DFT results

PBEsol run on MgZnMo₂O₈ (space group P2, No. 3), +0.75% [010]/[001] shear strain finished: energy relative to the unstrained cell = 0.099 meV/atom, shear stress = 0.400 GPa
r2SCAN run on TiSn₃O₈ (space group Immm, No. 71), (001)-plane biaxial strain: +2%, cell clamped out of plane (remark: doubtful) finished: mean electron mass = 0.43 m_e
vdW-DF run on MgNbOsAl (space group F-43m) finished: lowest optical phonon at the zone centre (negative if imaginary) = 156.1 cm⁻¹
v2-sregTM run on PtSi₄ (space group Ccce, No. 68) finished: density of states within about 0.2 eV of the Fermi level = 0.101 states/eV per atom
MACE-MPA-0 (machine-learned potential) run on Rh₂NiAg₃ (space group C2/m, No. 12) finished: lowest optical phonon at the zone centre (negative if imaginary) = 74.97 cm⁻¹
MACE-MPA-0 (machine-learned potential) run on Pt₂ZrTeSe₅ (space group Cm, No. 8) finished: shear modulus (Hill average) = 6.07 GPa, Young's modulus (Hill average) = 16.66 GPa, Poisson's ratio (Hill average) = 0.373, longitudinal speed of sound in a polycrystal = 2.073 km/s, transverse speed of sound in a polycrystal = 0.933 km/s, elastic Debye temperature = 105.0 K
r2SCAN+D3(BJ) run on C15H10O2 (space group P-1), at 3 GPa finished: hole mass (harmonic mean over directions) = 1.451 m_e
HSE06 run on MgCu5Sn (space group P4/mmm), on the lattice of MgPt5Sn finished: computed band gap = 0.00 eV